Simulation summary

Sc-Zn-Al compound Sc₂ZnAl₃ in P6₃/mmc, (10-10) facet, 4.6 Å slab by r2SCAN+rVV10 -> specific surface energy 1.54 J/m2
MgYNi2Ga2 in P-3m1, (10-10) surface, 10.8 Å film by SevenNet-l3i5 (machine-learned potential) -> specific surface energy 1.28 J/m2
Au5Ag2Al in Pbam, (100) surface, 5.6 Å film by GGA-PBEsol -> specific surface energy 1.13 J/m2
cesium palladium hydride Cs₂PdH₄ in P4₂/mnm, (100) facet, 9.2 Å slab by BEEF-vdW (remark: doubtful: it includes the strain energy of another functional's geometry) -> specific surface energy 0.21 J/m2
cadmium mercury sulfide CdHgS₂ in Pna2₁, (100) facet, 3.6 Å slab by LDA (remark: doubtful: it includes the strain energy of another functional's geometry) -> specific surface energy 0.41 J/m2
dilithium oxide (001) in P4₂/mnm, 12.2 Å slab by GGA-PBEsol -> specific surface energy 1.22 J/m2
Pb₂SSe (100) in Fmmm, 10.6 Å slab by HSE (remark: doubtful: it includes the strain energy of another functional's geometry) -> specific surface energy 0.46 J/m2
Cu-Ni-Sn compound Cu₂Ni₃Sn₂ in Cm, (010) facet, 3.9 Å slab by r²SCAN -> specific surface energy 1.19 J/m2
GdRu2B2 in Fddd, (010) surface, 8.9 Å film by HSE (remark: doubtful: it includes the strain energy of another functional's geometry) -> specific surface energy 2.18 J/m2
BaSiTe₃ (010) in P-1, 7.7 Å slab by HSE12 (remark: doubtful: it includes the strain energy of another functional's geometry) -> specific surface energy 0.20 J/m2
Au-Cu-In compound Au₂Cu₃In in P-62m, (10-10) facet, 8.5 Å slab by HSE (remark: doubtful: it includes the strain energy of another functional's geometry) -> specific surface energy 1.06 J/m2
hafnium lead carbide MAX phase (11-20), 8.3 Å slab by r2SCAN+rVV10+SOC (remark: doubtful: it includes the strain energy of another functional's geometry) -> specific surface energy 2.19 J/m2
Pt-Cu-In compound Pt₂CuIn₄ in R-3m, (10-11) facet, 11.0 Å slab by r²SCAN -> specific surface energy 0.81 J/m2
Ti5Rh4Pd in P4/mmm, (110) surface, 8.2 Å film by PET-MAD-S 1.6 (machine-learned potential) -> specific surface energy 1.96 J/m2
tin sesquiselenide (001) in Pnma, 14.3 Å slab by PET-OMAD-S (machine-learned potential) -> specific surface energy 0.11 J/m2
Nb-W compound Nb₄W₅ in I4/mmm, (100) facet, 19.2 Å slab by PET-OMat-S (machine-learned potential) -> specific surface energy 3.37 J/m2